α-quartz SiO2, sulfur at the oxygen position paired with germanium at the silicon position, charge +1, spin 1/2, about C1 symmetry, nucleus: O with 2 Si at 1.62 Å, 2.88 Å from the atom with the most spin
functional: PBEsol on HSE06 geometries
isotropic ¹⁷O hyperfine constant A_iso: -10.6 MHz
¹⁷O anisotropic HFCC A_aniso (A∥ = A_iso + 2A_aniso): -6.84 MHz
¹⁷O C_Q: -4.83 MHz
atomic spin population (Voronoi partitioning): 0.043 electrons

tetragonal SrTiO3 in I4/mcm, chromium at the titanium position, charge -1, spin 3/2, about C1 symmetry, nucleus: O with 1 Ti at 1.87 Å, 1 Cr at 1.98 Å and 3 Sr at 2.67 to 2.76 Å, 1.98 Å from the atom with the most spin, mean of 3 alike
functional: r2SCAN on HSE06 geometries
remark: some of the distortion may be the host's own; its structure isn't quite that of the measured centre; in a test radical the isotropic part was over 25% off the all-electron value
isotropic ¹⁷O hyperfine constant A_iso: 1.34 MHz
¹⁷O anisotropic HFCC A_aniso (A∥ = A_iso + 2A_aniso): 0.61 MHz

monoclinic ZrO2, hafnium at the zirconium position paired with gallium at the zirconium position, charge 0, spin 1/2, about C1 symmetry, nucleus: O with 1 Ga at 1.91 Å and 2 Zr at 2.03 to 2.15 Å, 2.74 Å from the atom with the most spin
functional: DFT-HSE06
remark: a lower, rearranged state exists
isotropic ¹⁷O hyperfine constant A_iso: -3.39 MHz
¹⁷O anisotropic HFCC A_aniso (A∥ = A_iso + 2A_aniso): -3.47 MHz
¹⁷O C_Q: -2.35 MHz
asymmetry parameter of the electric-field-gradient (EFG) tensor: 0.22
atomic spin population (Voronoi partitioning): 0.017 electrons
s-orbital spin population in the atom's PAW sphere: 0.001 electrons

monoclinic HfO2, tungsten at the hafnium position paired with aluminum at the hafnium position, charge -2, spin 3/2, about C1 symmetry, nucleus: O with 2 Hf at 2.04 to 2.13 Å and 1 W at 2.16 Å, 2.16 Å from the atom with the most spin
functional: DFT-HSE06
isotropic ¹⁷O hyperfine constant A_iso: 2.79 MHz
¹⁷O anisotropic HFCC A_aniso (A∥ = A_iso + 2A_aniso): 1.17 MHz
¹⁷O C_Q: -2.42 MHz
asymmetry parameter of the electric-field-gradient (EFG) tensor: 0.49
atomic spin population (Voronoi partitioning): 0.070 electrons
s-orbital spin population in the atom's PAW sphere: -0.001 electrons